Simulation summary

According to r²SCAN+rVV10, PtSBr₂ (P2₁/m, #11) has a formation energy of -0.44 eV atom⁻¹.